First-principles data

With r2SCAN molecular dynamics, we obtain for the recoil ejection of AlF from the surface of clean Al(110) surface after addition of 6.7 F/nm² (AlF incl. shared ligands, outward surface-normal recoil of 4.446 eV (one trajectory), 7 Al-Al and 1 F-Al surface bonds, Al 3.85 Å below the top atom, 0.90 nm² cell, 0 K) a Δz of AlF at 226.79 fs of 3.52 angstrom, a Δz of AlF at 295.44 fs of 4.00 angstrom, a Δz of AlF at 383.71 fs of 4.50 angstrom, a Δz of AlF at 485.05 fs of 5.01 angstrom and a Δz of AlF at 576.58 fs of 5.51 angstrom. With rev-vdW-DF2, we obtain for the reaction Ni(iPr-amd)2(g) + 2 SiH2I2(g) → NiSi2(s) + 2 CH3CH(CH3)NCHCH3(g) + 2 C2H2(g) + 2 HCN(g) + 3 H2(g) + 4 HI(g) (iPr-amd: N,N'-diisopropylacetamidinate) (remark: this method missed its lab check, putting depositions too far uphill) an E_elec(products) − E_elec(reactants) of 10.71 eV, a ΔrG at 200 °C, pi = 1 bar for every gas of 2.36 eV, a ΔrG at 300 °C, pi = 1 bar for every gas of 0.90 eV and a ΔrG at 400 °C, pi = 1 bar for every gas of -0.56 eV. Calculations on an O atom (bonded to 2 In and 1 Ga; 3.00 Å from the defect) at an O vacancy holding one H (charge +1; as H on metal; the missing O was bonded to 2 In and 2 Zn; nearest metals Zn at 1.9 Å, In at 2.0 Å, Zn at 2.3 Å, In at 2.4 Å and Ga at 3.4 Å) in melt-quenched amorphous InGaZnO4 (quench rate 3 K/ps) with HSE06 on r2SCAN geometries (remark: such values missed their lab check; a learned potential made the glass) yield a ¹⁷O quadrupole coupling constant (C_Q) of 5.78 MHz. With rev-vdW-DF2 + harmonic transition-state theory, we obtain for fluorine outdiffusion at the rhodium (111) surface (the most weakly bound atom of an adsorbed layer of 5.3 F atoms/nm² (3 per cell), with the others left on the surface, from its most stable site 2.15 to 4.3 Å deep to that on the surface) (remark: not checked against measurements; a host atom moved far off its site; metastable, as a structure with a displaced host atom lies lower; a lower route may have been missed) a base-10 logarithm of the rate constant in s⁻¹ at 200 °C of 0.7, a base-10 logarithm of the rate constant in s⁻¹ at 300 °C of 2.7 and a base-10 logarithm of the rate constant in s⁻¹ at 400 °C of 4.1. With RPBE on r2SCAN+rVV10 geometries, we obtain for an MFM capacitor at V = 0 (film: Pca21 Hf0.5Zr0.5O2 (001), both electrodes: TiN (111) with Ti termination) (8 cation planes thick, ordered alloy, rock-salt TiN strained to fit the film, single domain, polarization counted from cubic fluorite, with Ga in place of all the outermost cations and 1/2 O removed for each outermost cation at its top interface, at the top electrode) (remark: the same calculation in r2SCAN+rVV10 missed its lab check; an interface reacted; includes any change in the interface's bonding) a ΔΦB for electrons (P away from electrode − P toward electrode) of 0.52 eV. Calculations on a pair made of a native O interstitial and Y-site Al in cubic Y2O3 [#206] (minimum-energy configuration at every charge state) with hybrid DFT (HSE06) (remark: it may have changed its form; not checked against measurements) yield an ε(+2/0) − E_VBM at +2% (001) biaxial strain, lowest-energy orientation of 1.025 eV. Calculations on gaseous Ga(tBu)2 (name: bis(tert-butyl)gallium) with G0W0@ωB97X-D3(BJ)//ωB97X-D3(BJ) (remark: not checked against measurements) yield a BE of occupied level 19 (levels counted from the highest, degeneracies grouped) of 25.3 eV. With LC-ωPBE-D3(BJ)/SMD//B3LYP-D4, we obtain for the aqueous cleavage of the Si-C bond of Si(OH)F2-CH2SiH3 (a cluster model of SiC or SiCO) by HF with H3O⁺ (3 additional explicit water molecules, 1 M preassociated etchant, alternative associative pathway, not the lowest path found) (remark: this method missed its lab check) a Gibbs free energy of activation ΔG‡ at 25 °C for the greatest climb from the reactants or any previously reached minimum of 157.6 kJ mol⁻¹. Calculations on one C atom captured by the Ni monovacancy in NiSi [#62] (C coordinated by 4 Si and 1 Ni, vacancy formation energy included, C from CH4 releasing H2, removed Ni referenced to elemental Ni) with DFT (r2SCAN) (remark: not checked against measurements) yield a solution energy without ZPE correction of 4.69 eV and a zero-point-corrected energy of solution ΔE_sol of 4.14 eV. With DFT (r2SCAN), we obtain for In at the Σ11 (113)[1-10] STGB in bcc Mo (A = 0.99 nm² per solute) (remark: not checked against measurements) a segregation energy to the free surface, referenced to a substitutional solute in bulk Mo, most favourable site on either fracture surface (negative favours segregation) of -2.63 eV. With r2SCAN+rVV10, we obtain for a surface Ga atom (bonded to 2 O and 2 F, and to Cl of the adsorbate; 1.2 Å below the adsorbate-free surface's top heavy atom) beside reacted HfCl4 (split into Cl3Hf (on F and Ga) and Cl (on Ga)) on fluorinated β-Ga2O3(010) surface carrying 2.9 terminal plus 8.7 bridging F per nm² (adsorbed at an areal density of 0.73/nm²) (remark: the surface is metastable, as it has a lower form; other products may be lower) a shortest Ga–O bond length of 1.84 angstrom, a longest Ga–O bond length of 1.87 angstrom, a shortest Ga–F bond length of 1.98 angstrom, a longest Ga–F bond length of 2.03 angstrom and a Ga(surface)-Cl(adsorbate) bond distance of 2.21 angstrom. With r2SCAN with half a core hole, we obtain for an O atom (neighbours In at 2.12 Å (which has 6 O), In at 2.15 Å (3 O), In at 2.19 Å (6 O); 3.67 Å from the defect) at an O vacancy (charge 0; the missing O was bonded to 4 In; nearest metals In at 1.8 Å, In at 2.1 Å, In at 2.3 Å, In at 2.7 Å and Ga at 3.7 Å) in a-In-Ga-O (cation ratio In:Ga = 2:1) (convolved with a 1 eV broadening function, energies calibrated on the observed peak of ZnO) (remark: not checked against measurements; a learned potential made the glass) an O K-edge XAS peak cross-section (1st of 3 peaks) of 1.04 Mb, an O K-edge absorption cross section at the 2nd of 3 peaks of 0.92 Mb and a σ_peak (O K-edge XAS, peak 3 of 3) of 0.51 Mb. With r2SCAN ΔSCF, we obtain for Cl on O's site next to Zn on Cu's site in Cu2O [Pn-3m] (charge 0, atom: Cu with 1 O at 1.93 Å, 1 Zn at 2.36 Å, 2 Cu at 2.47 to 2.58 Å and 1 Cl at 2.51 Å, 1.7 Å from the defect) (remark: such values missed their lab check, which had only other elements) a Cu 2p core-level shift (CLS) referenced to the ideal bulk crystal of -0.13 eV, a Cu 2p BE shift due to initial-state effects, relative to the perfect lattice of -0.29 eV and a core-hole screening component of the copper 2p XPS chemical shift vs. the defect-free crystal of 0.16 eV. With ωB97M-V/C-PCM//B3LYP-D4, we obtain for the aqueous cleavage of the Al-N bond of AlF2(H2O)-NHAl(OH)2(H2O) (a cluster model of AlN) by H2O2 (keeping its O-O bond) (3 further explicit waters, etchant at 1 mol/L, an alternative to the lowest path found, a path on which the metal first binds the new group) (remark: this method missed its lab check; rough, as a constrained structure stands in for a saddle; the metal has fewer neighbors than in many solids, so may react far more easily than its film; the metal may hold too few waters; ωB97M-V's barriers on metals are below measured ones; forms with a further bridge, which can be much lower, were left out) a Gibbs free energy of activation ΔG‡ at 25 °C for the greatest climb from the reactants or any previously reached minimum of 65.1 kJ mol⁻¹. With HISS, we obtain for Pb on Cd's site in zinc-blende CdTe [F-43m] (net spin 0 μB at charge +2 and 1 μB at charge +1) a mass-weighted structural difference ΔQ = (Σ mi ΔR_i²)^½ between charge states +2 and +1 of 3.69 amu^½ Å and a maximum displacement of any atom between the q = +2 and q = +1 geometries of 0.13 angstrom. With ωB97M-V/SMD//B3LYP-D4 with 12 explicit outer waters, we obtain for [TiO(C2H3O2)2(OH)2]²⁻(aq) (octahedral, singlet, ligand bound by 3 carboxyl O; ligand, in any protonation state: acetate) a total IAO charge on the outer water molecules of -0.57 e. Calculations on aqueous H3PO4 attack breaking the Si-O bond of Si(C6H5)(OH)2-OSiH3 (cluster model of a low-k dielectric film or a silane monolayer) (3 extra explicit H2O, [etchant] = 1 M, associative pathway) with ωB97M-V/C-PCM//B3LYP-D4 (remark: this method missed its lab check) yield a relative Gibbs energy of the pre-reactive complex (25 °C, separated reactants as zero) of 15.9 kJ mol⁻¹, a Gibbs free energy of the first intermediate (adduct) relative to the separated reactants at 25 °C of 46.7 kJ mol⁻¹, a Gibbs free energy of the second transition state (H transfer) relative to the separated reactants at 25 °C of 71.5 kJ mol⁻¹, a G(INT2, adduct) − G(separated reactants) at 25 °C of 58.9 kJ mol⁻¹, a G(TS3, Si-O breaking) − ΣG(isolated reactants) at 25 °C of 67.4 kJ mol⁻¹ and a G_rel of the product complex (25 °C, reference: infinitely separated reactants) of 17.3 kJ mol⁻¹. Calculations on a Ga atom (bonded to 5 O; 3.70 Å from the defect) at an O vacancy holding two H (charge +2; as one H on metal and a hydroxyl; the missing O was bonded to 1 In and 2 Ga; nearest metals Ga at 1.9 Å, In at 2.2 Å, Ga at 2.5 Å, Ga at 2.8 Å and Ga at 3.6 Å) in amorphous In-Ga oxide (In:Ga = 1:2) with DFT (r2SCAN) (remark: such values missed their lab check; a learned potential made the glass) yield a gallium-71 quadrupolar coupling C_Q of -25.5 MHz and an EFG asymmetry parameter η of 0.59. With PW6B95-D3(BJ)//ωB97X-D3(BJ), we obtain for the prereaction complex for gas-phase formation of SiF3NHN(CH3)2 and HF from SiF4 and (CH3)2NNH2 by protonolysis (singlet spin state) (remark: not checked against measurements) a H − H(separated reactants) at 298 K of -50.5 kJ mol⁻¹. Calculations on one C atom on free-standing monolayer 1H-MoS2 with two S vacancies, one in each face and as close as they can be (at the transition state for passing through) with r2SCAN+rVV10 yield a highest harmonic wavenumber of the guest with the sheet frozen of 794 cm^-1, an ω_harm of the guest (2nd highest mode, fixed sheet) of 793 cm^-1 and a 3rd highest guest frequency from a partial Hessian with the sheet frozen, negative if imaginary of -331 cm^-1. With rev-vdW-DF2, we obtain for an ordered monolayer of the sulfonic acid C10H5F17O3S (R-SO3H → RSO3* + ½ H2, R = 1H,1H,2H,2H-perfluorodecyl) on bare Cu(100) (3.16 molecules per nm², 1 per cell) (remark: this kind of calculation missed its lab check) a height of the monolayer's topmost atom above that of the uncoated surface, excluding hydrogen atoms of 13.8 angstrom. Calculations on Pca2_1 HfO2:(La,Y) with 3.12% La and 3.12% Y on the cation sublattice and 1.56% charge-compensating V_O on the O sublattice (cell and ions relaxed to zero stress, single Hf30LaYO63 SQS cell) with r2SCAN+rVV10 yield a ⟨Z*⟩ of La of 4.24 e, a ⟨Z*⟩ of Hf of 5.18 e, a ⟨Z*⟩ of Y of 3.99 e and a ⟨Z*⟩ of O of -2.60 e. With r2SCAN + T-matrix and Boltzmann transport, we obtain for Gd on C's site in C [Fd-3m] (neutral, 1 unpaired electron, 1e20 defects/cm³) (remark: this method missed its lab check; leaves out scattering by the defect's spin or reorientation; the force constants are rough; its structure depends on the supercell's size) a mean phonon-defect scattering rate τ⁻¹ at a frequency of 4 THz of 330 ns⁻¹, a mean phonon-defect scattering rate τ⁻¹ at a frequency of 6 THz of 43 ns⁻¹, a mean phonon-defect scattering rate τ⁻¹ at a frequency of 8 THz of 47 ns⁻¹, a mean phonon-defect scattering rate τ⁻¹ at a frequency of 12 THz of 120 ns⁻¹, a mean phonon-defect scattering rate τ⁻¹ at a frequency of 16 THz of 190 ns⁻¹ and a mean phonon-defect scattering rate τ⁻¹ at a frequency of 24 THz of 160 ns⁻¹. Calculations on the gas-phase dissociation As(OEt)3 → As(OEt)2 + OEt with CCSD(T)//ωB97X-D3(BJ) (remark: not checked against measurements; a structure keeps a stray imaginary mode) yield a bond dissociation energy D_0 of 3.44 eV.